First-principles data

We ran AM05 on CoRu (space group P4/mmm) (remark: doubtful: it includes the strain energy of another functional's geometry) and found that its energy of mixing from Co and Ru in the Fm-3m structure is 75.56 meV/atom.